DFT results

Pt1 Se3 Y4 (Cmmm) by DFT (r2SCAN) → interband contribution to ε2 at 3 eV 4.1, interband contribution to ε2 at 5 eV 7.5
As1 Fe1 Ti1 (Pnma) by DFT (r2SCAN) → Ti 3d electron count per atom (filled states) 3.1, centroid of the occupied Ti 3d PDOS (EF = 0) -2.26 eV, Fe 3d electron count per atom (filled states) 6.8, centroid of the occupied Fe 3d PDOS (EF = 0) -2.93 eV, As 4s electron count per atom (filled states) 1.5, centroid of the occupied As 4s PDOS (EF = 0) -12.82 eV
γ-barium metaphosphate by DFT (r2SCAN) → Pugh ratio (K/G) 2.29, longitudinal speed of sound 4.91 km s⁻¹, vt 2.58 km s⁻¹, vm 2.88 km s⁻¹, Debye characteristic temperature 356 K, κph,min 0.96 W/mK
La3 Ni2 Pt6 Rh1 (R-3m) by DFT (r2SCAN) → Fermi-level DOS including spin-orbit effects 0.61 per eV per atom, E_coh (SOC) 5.61 eV per atom
Al3 Ca3 Ge2 Pt1 (P-62m) by DFT (r2SCAN) → main component Vzz of the EFG tensor at Ca -0.56 ×10²¹ V/m², EFG asymmetry parameter η at the Ca site 0.79, abs(CQ) for Ca 0.551 MHz, maximum calcium nuclear quadrupole resonance (NQR) frequency 0.110 MHz, main component Vzz of the EFG tensor at Al -2.06 ×10²¹ V/m², EFG asymmetry parameter η at the Al site 0.51
Cr1 Ni1 Rb2 S4 (Fddd) by r2SCAN+rVV10 → E_f -1.01 eV per atom
Sr2AgZnN (P21/m) by DFT (r2SCAN) → mean Bader effective charge QB of Sr 1.39 e, mean Bader effective charge QB of Ag -1.06 e, mean Bader effective charge QB of Zn 0.08 e, mean Bader effective charge QB of N -1.80 e
Pd2 Ti3 Zn1 (P4mm) by DFT (r2SCAN) → mean ε2 over 800–2500 nm (interband only, no Drude term) 41
Ga2 Mg1 S6 Te1 (C2/c) by DFT (r2SCAN) → single-crystal elastic constant C11 94.4 GPa, single-crystal elastic constant C12 30.3 GPa, single-crystal elastic constant C13 32.3 GPa, single-crystal elastic constant C22 75.9 GPa, single-crystal elastic constant C23 32.5 GPa, single-crystal elastic constant C33 106 GPa
B1 Be1 Li1 O3 (P-1) by DFT (r2SCAN) → electron effective mass in a direction tilted 13 degrees from the c axis 0.43 mₑ, me* (20° from a*) 0.77 mₑ, effective electron mass along a direction 22° from [010] 0.95 mₑ
Ni8Ru (I4/mmm) by DFT (r2SCAN) → N_3d(EF) of Ni in states/(eV·Ni atom) 0.73, N_4d(EF) of Ru in states/(eV·Ru atom) 0.43
Ag4TeSe (C2/c) by DFT (r2SCAN) → N_4d(EF) of Ag in states/(eV·Ag atom) 0.009, N_5s(EF) of Te in states/(eV·Te atom) 0.002, N_5p(EF) of Te in states/(eV·Te atom) 0.066, N_4p(EF) of Se in states/(eV·Se atom) 0.032
C3H3AgN2O3S (P21/c) by r2SCAN+rVV10 → Ag 4d electron count per atom (filled states) 9.9, barycentre of the filled part of the Ag 4d band referenced to the valence band edge Ev -1.73 eV, C 2p electron count per atom (filled states) 2.7, barycentre of the filled part of the C 2p band referenced to the valence band edge Ev -5.41 eV, O 2p electron count per atom (filled states) 4.8, barycentre of the filled part of the O 2p band referenced to the valence band edge Ev -3.81 eV
CdC2O4 (P21/c) by r2SCAN + spin-orbit coupling → energy separation of the spin-split valence bands 0.00 meV, valence-band spin-splitting coefficient α 0.00 eV Å, spin splitting of the conduction band 0.00 meV, conduction-band spin-splitting constant α 0.00 eV Å
Al2 Ga2 Ni3 (R-3m) by DFT (r2SCAN) → single-crystal elastic constant C11 251 GPa, single-crystal elastic constant C12 119 GPa, single-crystal elastic constant C13 78.2 GPa, single-crystal elastic constant C33 276 GPa, single-crystal elastic constant C44 57.4 GPa, single-crystal elastic constant C14 -20.0 GPa
Ir1 Ru5 Ti6 (Immm) by DFT (r2SCAN) → optical dielectric constant (real part, 633 nm) 22, imaginary part of the dielectric function at 633 nm 37